Calculated properties

monoclinic ordered Mo0.375W0.625N in No. 8 by revPBE => density of states within about 0.4 eV of the Fermi level 0.396 states/eV per atom
monoclinic ordered HfBr1.5Cl1.5 in No. 8, (001) in-plane biaxial strain of -1% by PBE+D3(BJ) => volume 25.8 Å³ per atom